Calculated properties

At the GGA-PBEsol level, AuSb (space group Cmcm) shows a phonon-limited resistivity at 300 K of 15 μΩ cm.

At the r²SCAN level, Mo6TaTi (space group Amm2) shows a phonon-limited resistivity at 300 K of 6 μΩ cm.

According to GGA-PBEsol, barium pernitride (space group I4/mmm) has a phonon-limited resistivity at 300 K of 17 μΩ cm.

According to GGA-PBEsol, Pd (space group Fm-3m) has a phonon-limited resistivity at 300 K of 8 μΩ cm. In the lab, it shows a resistivity of 10.8 μΩ cm (fcc, 273 K).

At the r²SCAN level, C6MoNbW4 (space group P-6m2) shows a phonon-limited resistivity at 300 K of 22 μΩ cm.

At the r²SCAN level, hafnium monosilicide (space group Fm-3m) shows a phonon-limited resistivity at 300 K of 34 μΩ cm.

According to GGA-PBEsol, Ca3LaAl8 (space group P3m1) has a phonon-limited resistivity at 300 K of 33 μΩ cm.

At the r²SCAN level, Ir3Mg (space group Cmmm) shows a phonon-limited resistivity at 300 K of 16 μΩ cm.

At the r²SCAN level, AlRh3Sr2 (space group R-3m) shows a phonon-limited resistivity at 300 K of 27 μΩ cm.

According to r²SCAN, CoGe2IrLa (space group I-4m2) has a phonon-limited resistivity at 300 K of 19 μΩ cm.

According to GGA-PBEsol, SrMgZn2Ga2 (space group P-3m1) has a phonon-limited resistivity at 300 K of 19 μΩ cm.

At the r²SCAN level, infinite-layer CuO2Sr (+1.2% uniaxial strain along [110]) shows a phonon-limited resistivity at 300 K of 12 μΩ cm.